At the r2SCAN+rVV10 level, Mo substituting for Ti in ilmenite-type ZnTiO3 [R-3] (1 in 8) shows a cell spin magnetic moment of 2 μB.
According to PBEsol, Ir2Rh3 [P21/m] has a θ_D^el of 479.4 K.
At the r2SCAN level, a Na-on-Zr substitution (Na_{Zr}) in Pd₃ZrGe₂ [Pmc2₁] (1 of 4 replaced) shows a N(E) within ~0.4 eV of E_F of 0.442 states/eV per atom.
According to PBEsol+DMFT, Cr₂NbSe₆ [C2/m] has a max. long-lived d moment (PM state) of 2.913 μB and a highest instantaneous on-site magnetic moment of the d electrons of 3.210 μB.
At the vdW-DF-C09 level, an YLaP₂(101̄0) slab [R3̄m] (10.6 Å slab) shows an E_vac − E_CBM of 3.18 eV.
At the LDA level, Nb3Sb2Te5 [I-43m] shows a theoretical maximum gap around the Fermi energy of 0.813 eV and a theoretical E_LUMO − E_HOMO of 0.813 eV.
According to mTASK, a LuFrS₂(112̄0) slab [R3̄m] (4.0 Å slab) has a VBM depth below vacuum of 5.08 eV.
At the HSE06 level, Hg₄MgSTe₄ [Imm2] shows a theoretical direct band gap of 0.300 eV.
At the PBEsol level, a (10-10) film of InCu (t ≈ 11 Å, outermost In atoms replaced with Au) shows a work function φ of 4.73 eV.
At the N12 level, RuLaCs₂O₆ [I4/mmm] shows a V/N of 15.9 Å3/atom.
According to SG4, Ta3In [P4/mmm] has a single-crystal elastic constant C13 of 126.7 GPa, a single-crystal elastic constant C33 of 221.0 GPa, a single-crystal elastic constant C44 of 106.5 GPa, a ν_VRH of 0.293, a longitudinal sound velocity v_l (polycrystalline) of 4.346 km/s and a v_t (polycrystal) of 2.352 km/s.
At the HSE06 level, a neutral vacancy on the As sublattice (V_{As}) (site 2 of 5) in Ga₂In₄PAs₅ [Pmm2] (24-atom simulation cell) shows a theoretical maximum gap around the Fermi energy of 0.352 eV and a theoretical E_LUMO − E_HOMO of 0.000 eV.